Relaxed structures from a DFT study of PtAl2 (Fm-3m); fluorite-type structure, in tension along [221]

They can include metastable forms, forms that only their symmetry keeps from distorting, and reference structures, such as a clean host or a free molecule. Many lattices were held, and may come from another functional.

The crystal (PtAl2), relaxed in r2SCAN with its tensile strain held at 1% and its other strains free:
{"group": "C2/m", "cell": {"a": 7.202, "b": 4.161, "c": 4.207, "beta": 125.26}, "sites": [["Al", "4i", 0.2484, 0, 0.7467], ["Pt", "2a", 0, 0, 0]]}

The crystal (PtAl2), relaxed in r2SCAN with its tensile strain held at 2.5% and its other strains free:
{"group": "C2/m", "cell": {"a": 7.166, "b": 4.144, "c": 4.258, "beta": 125.12}, "sites": [["Al", "4i", 0.2463, 0, 0.7416], ["Pt", "2a", 0, 0, 0]]}

The crystal (PtAl2), relaxed in r2SCAN with its tensile strain held at 5% and its other strains free:
{"group": "C2/m", "cell": {"a": 7.1, "b": 4.12, "c": 4.338, "beta": 124.75}, "sites": [["Al", "4i", 0.2437, 0, 0.7341], ["Pt", "2a", 0, 0, 0]]}

The crystal (PtAl2), relaxed in r2SCAN with its tensile strain held at 7.5% and its other strains free:
{"group": "C2/m", "cell": {"a": 7.023, "b": 4.099, "c": 4.414, "beta": 124.27}, "sites": [["Al", "4i", 0.2419, 0, 0.7272], ["Pt", "2a", 0, 0, 0]]}

The crystal (PtAl2), relaxed in r2SCAN with its tensile strain held at 10% and its other strains free:
{"group": "C2/m", "cell": {"a": 6.883, "b": 4.104, "c": 4.483, "beta": 123.64}, "sites": [["Al", "4i", 0.2423, 0, 0.7203], ["Pt", "2a", 0, 0, 0]]}

The crystal (PtAl2), relaxed in r2SCAN with its tensile strain held at 12.5% and its other strains free:
{"group": "C2/m", "cell": {"a": 6.759, "b": 4.106, "c": 4.554, "beta": 123.03}, "sites": [["Al", "4i", 0.2432, 0, 0.7148], ["Pt", "2a", 0, 0, 0]]}

The crystal (PtAl2), relaxed in r2SCAN with its tensile strain held at 15% and its other strains free:
{"group": "C2/m", "cell": {"a": 6.634, "b": 4.111, "c": 4.625, "beta": 122.43}, "sites": [["Al", "4i", 0.2448, 0, 0.7114], ["Pt", "2a", 0, 0, 0]]}

The crystal (PtAl2), relaxed in r2SCAN with its tensile strain held at 17.5% and its other strains free:
{"group": "C2/m", "cell": {"a": 6.493, "b": 4.121, "c": 4.694, "beta": 121.78}, "sites": [["Al", "4i", 0.2472, 0, 0.7092], ["Pt", "2a", 0, 0, 0]]}

The crystal (PtAl2), relaxed in r2SCAN with its tensile strain held at 20% and its other strains free:
{"group": "C2/m", "cell": {"a": 6.351, "b": 4.124, "c": 4.759, "beta": 120.99}, "sites": [["Al", "4i", 0.2498, 0, 0.7075], ["Pt", "2a", 0, 0, 0]]}

The crystal (PtAl2), relaxed in r2SCAN with its tensile strain held at 22.5% and its other strains free:
{"group": "C2/m", "cell": {"a": 6.273, "b": 4.117, "c": 4.836, "beta": 120.5}, "sites": [["Al", "4i", 0.2485, 0.5, 0.2914], ["Pt", "2a", 0, 0, 0]]}

The crystal (PtAl2), relaxed in r2SCAN with its tensile strain held at 18.75% and its other strains free:
{"group": "C2/m", "cell": {"a": 6.422, "b": 4.123, "c": 4.727, "beta": 121.41}, "sites": [["Al", "4i", 0.2485, 0, 0.7084], ["Pt", "2a", 0, 0, 0]]}

The crystal (PtAl2), relaxed in r2SCAN with its tensile strain held at 25% and its other strains free:
{"group": "C2/m", "cell": {"a": 6.232, "b": 4.104, "c": 4.917, "beta": 120.13}, "sites": [["Al", "4i", 0.2474, 0.5, 0.2887], ["Pt", "2a", 0, 0, 0]]}

The crystal (PtAl2), relaxed in r2SCAN with its tensile strain held at 32.5% and its other strains free:
{"group": "C2/m", "cell": {"a": 6.291, "b": 4.0, "c": 5.171, "beta": 119.08}, "sites": [["Al", "4i", 0.2483, 0, 0.7261], ["Pt", "2a", 0, 0, 0]]}

The crystal (PtAl2), relaxed in r2SCAN with its tensile strain held at 27.5% and its other strains free:
{"group": "C2/m", "cell": {"a": 6.24, "b": 4.07, "c": 4.998, "beta": 119.67}, "sites": [["Al", "4i", 0.2486, 0.5, 0.2844], ["Pt", "2a", 0, 0, 0]]}

The crystal (PtAl2), relaxed in r2SCAN with its tensile strain held at 30% and its other strains free:
{"group": "C2/m", "cell": {"a": 6.249, "b": 4.04, "c": 5.082, "beta": 119.32}, "sites": [["Al", "4i", 0.2495, 0.5, 0.2796], ["Pt", "2a", 0, 0, 0]]}

The crystal (PtAl2), relaxed in PBEsol with its tensile strain held at 1% and its other strains free:
{"group": "C2/m", "cell": {"a": 7.199, "b": 4.159, "c": 4.205, "beta": 125.26}, "sites": [["Al", "4i", 0.2484, 0, 0.7467], ["Pt", "2a", 0, 0, 0]]}

The crystal (PtAl2), relaxed in PBEsol with its tensile strain held at 2.5% and its other strains free:
{"group": "C2/m", "cell": {"a": 7.162, "b": 4.142, "c": 4.255, "beta": 125.11}, "sites": [["Al", "4i", 0.2463, 0, 0.7415], ["Pt", "2a", 0, 0, 0]]}

The crystal (PtAl2), relaxed in PBEsol with its tensile strain held at 5% and its other strains free:
{"group": "C2/m", "cell": {"a": 7.095, "b": 4.116, "c": 4.336, "beta": 124.76}, "sites": [["Al", "4i", 0.2436, 0, 0.7339], ["Pt", "2a", 0, 0, 0]]}

The crystal (PtAl2), relaxed in PBEsol with its tensile strain held at 7.5% and its other strains free:
{"group": "C2/m", "cell": {"a": 7.018, "b": 4.095, "c": 4.411, "beta": 124.24}, "sites": [["Al", "4i", 0.2418, 0, 0.727], ["Pt", "2a", 0, 0, 0]]}

The crystal (PtAl2), relaxed in PBEsol with its tensile strain held at 10% and its other strains free:
{"group": "C2/m", "cell": {"a": 6.876, "b": 4.1, "c": 4.48, "beta": 123.59}, "sites": [["Al", "4i", 0.2422, 0, 0.7201], ["Pt", "2a", 0, 0, 0]]}

The crystal (PtAl2), relaxed in PBEsol with its tensile strain held at 12.5% and its other strains free:
{"group": "C2/m", "cell": {"a": 6.739, "b": 4.106, "c": 4.549, "beta": 122.96}, "sites": [["Al", "4i", 0.2434, 0, 0.7147], ["Pt", "2a", 0, 0, 0]]}

The crystal (PtAl2), relaxed in PBEsol with its tensile strain held at 15% and its other strains free:
{"group": "C2/m", "cell": {"a": 6.584, "b": 4.118, "c": 4.615, "beta": 122.23}, "sites": [["Al", "4i", 0.2457, 0, 0.7107], ["Pt", "2a", 0, 0, 0]]}

The crystal (PtAl2), relaxed in PBEsol with its tensile strain held at 17.5% and its other strains free:
{"group": "C2/m", "cell": {"a": 6.415, "b": 4.136, "c": 4.68, "beta": 121.46}, "sites": [["Al", "4i", 0.2489, 0, 0.708], ["Pt", "2a", 0, 0, 0]]}

The crystal (PtAl2), relaxed in PBEsol with its tensile strain held at 20% and its other strains free:
{"group": "C2/m", "cell": {"a": 6.261, "b": 4.142, "c": 4.745, "beta": 120.68}, "sites": [["Al", "4i", 0.2478, 0.5, 0.2937], ["Pt", "2a", 0, 0, 0]]}

The crystal (PtAl2), relaxed in PBEsol with its tensile strain held at 22.5% and its other strains free:
{"group": "C2/m", "cell": {"a": 6.182, "b": 4.136, "c": 4.822, "beta": 120.23}, "sites": [["Al", "4i", 0.2459, 0.5, 0.2928], ["Pt", "2a", 0, 0, 0]]}

The crystal (PtAl2), relaxed in PBEsol with its tensile strain held at 25% and its other strains free:
{"group": "C2/m", "cell": {"a": 6.132, "b": 4.125, "c": 4.902, "beta": 119.84}, "sites": [["Al", "4i", 0.2445, 0.5, 0.2905], ["Pt", "2a", 0, 0, 0]]}

The crystal (PtAl2), relaxed in PBEsol with its tensile strain held at 27.5% and its other strains free:
{"group": "C2/m", "cell": {"a": 6.1, "b": 4.11, "c": 4.984, "beta": 119.47}, "sites": [["Al", "4i", 0.244, 0.5, 0.2871], ["Pt", "2a", 0, 0, 0]]}

The crystal (PtAl2), relaxed in PBEsol with its tensile strain held at 32.5% and its other strains free:
{"group": "C2/m", "cell": {"a": 6.193, "b": 4.024, "c": 5.159, "beta": 118.9}, "sites": [["Al", "4i", 0.2492, 0.5, 0.2764], ["Pt", "2a", 0, 0, 0]]}

The crystal (PtAl2), relaxed in PBEsol with its tensile strain held at 30% and its other strains free:
{"group": "C2/m", "cell": {"a": 6.128, "b": 4.073, "c": 5.069, "beta": 119.12}, "sites": [["Al", "4i", 0.2458, 0.5, 0.2822], ["Pt", "2a", 0, 0, 0]]}

The crystal (PtAl2), relaxed in RPBE with its tensile strain held at 1% and its other strains free:
{"group": "C2/m", "cell": {"a": 7.297, "b": 4.217, "c": 4.263, "beta": 125.27}, "sites": [["Al", "4i", 0.2484, 0, 0.7467], ["Pt", "2a", 0, 0, 0]]}

The crystal (PtAl2), relaxed in RPBE with its tensile strain held at 2.5% and its other strains free:
{"group": "C2/m", "cell": {"a": 7.259, "b": 4.201, "c": 4.315, "beta": 125.14}, "sites": [["Al", "4i", 0.2463, 0, 0.7415], ["Pt", "2a", 0, 0, 0]]}

The crystal (PtAl2), relaxed in RPBE with its tensile strain held at 5% and its other strains free:
{"group": "C2/m", "cell": {"a": 7.192, "b": 4.177, "c": 4.397, "beta": 124.82}, "sites": [["Al", "4i", 0.2436, 0, 0.7339], ["Pt", "2a", 0, 0, 0]]}

The crystal (PtAl2), relaxed in RPBE with its tensile strain held at 7.5% and its other strains free:
{"group": "C2/m", "cell": {"a": 7.114, "b": 4.157, "c": 4.474, "beta": 124.32}, "sites": [["Al", "4i", 0.2418, 0, 0.7269], ["Pt", "2a", 0, 0, 0]]}

The crystal (PtAl2), relaxed in RPBE with its tensile strain held at 10% and its other strains free:
{"group": "C2/m", "cell": {"a": 6.976, "b": 4.162, "c": 4.545, "beta": 123.71}, "sites": [["Al", "4i", 0.2423, 0, 0.7201], ["Pt", "2a", 0, 0, 0]]}

The crystal (PtAl2), relaxed in RPBE with its tensile strain held at 12.5% and its other strains free:
{"group": "C2/m", "cell": {"a": 6.842, "b": 4.165, "c": 4.616, "beta": 123.11}, "sites": [["Al", "4i", 0.2433, 0, 0.7147], ["Pt", "2a", 0, 0, 0]]}

The crystal (PtAl2), relaxed in RPBE with its tensile strain held at 15% and its other strains free:
{"group": "C2/m", "cell": {"a": 6.695, "b": 4.178, "c": 4.685, "beta": 122.46}, "sites": [["Al", "4i", 0.2456, 0, 0.7108], ["Pt", "2a", 0, 0, 0]]}

The crystal (PtAl2), relaxed in RPBE with its tensile strain held at 17.5% and its other strains free:
{"group": "C2/m", "cell": {"a": 6.541, "b": 4.19, "c": 4.752, "beta": 121.74}, "sites": [["Al", "4i", 0.2483, 0, 0.7082], ["Pt", "2a", 0, 0, 0]]}

The crystal (PtAl2), relaxed in RPBE with its tensile strain held at 20% and its other strains free:
{"group": "C2/m", "cell": {"a": 6.411, "b": 4.185, "c": 4.82, "beta": 120.97}, "sites": [["Al", "4i", 0.2492, 0.5, 0.2928], ["Pt", "2a", 0, 0, 0]]}

The crystal (PtAl2), relaxed in RPBE with its tensile strain held at 22.5% and its other strains free:
{"group": "C2/m", "cell": {"a": 6.339, "b": 4.177, "c": 4.9, "beta": 120.54}, "sites": [["Al", "4i", 0.2477, 0.5, 0.2916], ["Pt", "2a", 0, 0, 0]]}

The crystal (PtAl2), relaxed in RPBE with its tensile strain held at 25% and its other strains free:
{"group": "C2/m", "cell": {"a": 6.293, "b": 4.163, "c": 4.98, "beta": 120.11}, "sites": [["Al", "4i", 0.2469, 0.5, 0.2896], ["Pt", "2a", 0, 0, 0]]}

The crystal (PtAl2), relaxed in RPBE with its tensile strain held at 30% and its other strains free:
{"group": "C2/m", "cell": {"a": 6.329, "b": 4.093, "c": 5.15, "beta": 119.36}, "sites": [["Al", "4i", 0.2496, 0.5, 0.2802], ["Pt", "2a", 0, 0, 0]]}

The crystal (PtAl2), relaxed in RPBE with its tensile strain held at 32.5% and its other strains free:
{"group": "C2/m", "cell": {"a": 6.386, "b": 4.044, "c": 5.243, "beta": 119.22}, "sites": [["Al", "4i", 0.247, 0, 0.7251], ["Pt", "2a", 0, 0, 0]]}

The crystal (PtAl2), relaxed in RPBE with its tensile strain held at 27.5% and its other strains free:
{"group": "C2/m", "cell": {"a": 6.304, "b": 4.128, "c": 5.063, "beta": 119.66}, "sites": [["Al", "4i", 0.2482, 0.5, 0.2852], ["Pt", "2a", 0, 0, 0]]}
